Simulation summary

Crystal & Symmetry & Case & Theory & Calculated direct band gap [eV] \\
\hline
hexagonal MgS & P6$_{3}$mc & starting from the P63mc structure & HSE06 & 4.542 \\